Crystal & Space group & Functional & Arithmetic mean of the Voigt and Reuss shear moduli [GPa] & VRH-averaged elastic modulus E [GPa] \\
\hline
AsGa$_6$P$_5$ & Cm, No. 8 & MACE-MPA-0 (machine-learned potential) & 35.04 & 90.89 \\